First-principles data

PET-OMat-S+D3(BJ) (machine-learned potential) run on CCl₂P₂Sr₂ (C2/m), -3% biaxial strain in the (001) plane, other dimensions held finished: energy relative to the unstrained cell = 11.01 meV/atom, mean in-plane stress, positive in tension = -2.372 GPa
MACE-MPA-0+D3(BJ) (machine-learned potential) run on As4S3Se3 (Cm), -0.75% biaxial strain in the (100) plane finished: energy relative to the unstrained cell = 0.561 meV/atom, mean in-plane stress, positive in tension = -0.526 GPa
PET-OMat-S (machine-learned potential) run on Ru₃Si₃VZr₂ (Amm2), -4.5% uniaxial strain along [100], other dimensions held finished: energy relative to the unstrained cell = 26.39 meV/atom, uniaxial stress, positive in tension = -12.23 GPa
PET-MAD-S 1.6 (machine-learned potential) run on TaMoC2 (P4/mmm), -1% uniaxial strain along [110] finished: energy relative to the unstrained cell = 2.190 meV/atom, uniaxial stress, positive in tension = -6.439 GPa
MACE-MPA-0 (machine-learned potential) run on Ba₂O₉PbSn₃ (P4/mmm), +2% uniaxial strain along [100] finished: energy relative to the unstrained cell = 3.421 meV/atom, uniaxial stress, positive in tension = 3.707 GPa
PET-OMat-S (machine-learned potential) run on ordered Si₀.₅Ge₀.₅ (Imm2), -0.5% biaxial strain in the (001) plane finished: energy relative to the unstrained cell = 0.502 meV/atom, mean in-plane stress, positive in tension = -0.683 GPa
r²SCAN+D3(BJ) run on HfS₂Se₂Sn (P3m1), -1.5% uniaxial strain along [11-20] finished: energy relative to the unstrained cell = 2.155 meV/atom, uniaxial stress, positive in tension = -1.909 GPa
DFT (PBE) run on O₄SiTi (P2), +1.2% biaxial strain in the (001) plane finished: energy relative to the unstrained cell = 0.667 meV/atom, mean in-plane stress, positive in tension = 0.884 GPa
MACE-MPA-0 (machine-learned potential) run on Ti2NbTa2C5 (R3m), -2% uniaxial strain along [0001] finished: energy relative to the unstrained cell = 6.300 meV/atom, uniaxial stress, positive in tension = -9.303 GPa
EAM (force field) run on Co₆Fe₆NiPt (P4mm), +3% uniaxial strain along [100], other dimensions held finished: energy relative to the unstrained cell = 6.931 meV/atom, uniaxial stress, positive in tension = 6.288 GPa
PET-OMat-S (machine-learned potential) run on VMn (Pm-3m), -3% biaxial strain in the (001) plane, other dimensions held finished: energy relative to the unstrained cell = 40.47 meV/atom, mean in-plane stress, positive in tension = -19.68 GPa
DFT (LDA) run on ordered Cs₀.₅Na₀.₅Cl (R-3m), +3% biaxial strain in the (0001) plane finished: energy relative to the unstrained cell = 4.168 meV/atom, mean in-plane stress, positive in tension = 0.745 GPa
CHGNet 0.3.0 (machine-learned potential) run on BiScSeTe₂, two-dimensional structure, +4.8% uniaxial strain along a shortest lattice vector, other dimensions held finished: energy relative to the unstrained cell = 4.837 meV/atom, uniaxial stress, positive in tension = 1.088 N/m
SevenNet-l3i5 (machine-learned potential) run on BaMnSb2 (I4/mmm), +5.4% shear strain between [110] and [001] (remark: not the ground state) finished: energy relative to the unstrained cell = 4.654 meV/atom, shear stress = 0.892 GPa
DFT (PBE) run on GaInO₃ (R-3), +2.4% biaxial strain in the (0001) plane finished: energy relative to the unstrained cell = 13.67 meV/atom, mean in-plane stress, positive in tension = 7.884 GPa
PET-MAD-S 1.6 (machine-learned potential) run on rutile-type O₂Ru, +2.4% biaxial strain in the (001) plane finished: energy relative to the unstrained cell = 13.75 meV/atom, mean in-plane stress, positive in tension = 8.386 GPa
PET-OMAD-S (machine-learned potential) run on C14 Mn₂Ti, -1.5% uniaxial strain along [1-100] finished: energy relative to the unstrained cell = 1.246 meV/atom, uniaxial stress, positive in tension = -2.223 GPa
DFT (LDA) run on ordered Mg₀.₈₇₅Zn₀.₁₂₅O (Cmmm), -0.75% uniaxial strain along [100] finished: energy relative to the unstrained cell = 0.578 meV/atom, uniaxial stress, positive in tension = -2.473 GPa
PET-OMAD-S+D3(BJ) (machine-learned potential) run on Ba₂HfO₆Pb (P4/mmm), -2.4% uniaxial strain along [001] finished: energy relative to the unstrained cell = 7.125 meV/atom, uniaxial stress, positive in tension = -6.707 GPa
RPBE run on MgS₂Se₂Zn₃ (Pm), +2.4% shear strain between [001] and [100] finished: energy relative to the unstrained cell = 0.823 meV/atom, shear stress = 0.466 GPa
DFT (PBEsol) run on GaN₃ScY (Cm), +4.5% biaxial strain in the (001) plane finished: energy relative to the unstrained cell = 44.82 meV/atom, mean in-plane stress, positive in tension = 12.29 GPa
PET-OMAD-S (machine-learned potential) run on α-N₄Si₃, -1.5% biaxial strain in the (11-20) plane, other dimensions held finished: energy relative to the unstrained cell = 8.165 meV/atom, mean in-plane stress, positive in tension = -8.480 GPa
rev-vdW-DF2 run on Mo4STe7 (P3m1), +1.2% biaxial strain in the (0001) plane finished: energy relative to the unstrained cell = 3.260 meV/atom, mean in-plane stress, positive in tension = 1.856 GPa
r²SCAN+rVV10 run on BN (P-6m2), +1% biaxial strain in the (0001) plane finished: energy relative to the unstrained cell = 5.838 meV/atom, mean in-plane stress, positive in tension = 10.88 GPa